Calculated properties

| Crystal | Space group | System | Theory | Remark | Energy of formation [eV] |
|---|---|---|---|---|---|
| ordered PdTe₁.₂₅S₀.₇₅ | P3m1 | neutral vacancy on the Pd sublattice (site 4 of 4), 36-atom cell, chemical potentials of the pure elements | PET-OMat-S (machine-learned potential) | doubtful: it includes the strain energy of another functional's geometry | 1.01 |